First-principles data

crystal  symmetry  case  functional  result
GeSi3  P-4m2  +4.5% shear strain between [100] and [001]  r2SCAN meta-GGA  computed smallest direct gap 0.672 eV
RbAlPH  #186  under biaxial strain of -1.5% in the (0001) plane  rev-vdW-DF2  volume 21 Å³/atom
Ru2N  #194  -  PET-OMat-S (machine-learned potential)  energy of formation 0.4 eV/atom
CaYPt2  #123  under uniaxial strain of -1.5% in the [001] direction  DFT (PBEsol)  density of states within about 0.2 eV of the Fermi level 0.411 states/eV per atom; mean Fermi velocity 7.200 10⁵ m/s; energy relative to the unstrained cell 1.111 meV/atom; uniaxial stress, positive in tension -1.280 GPa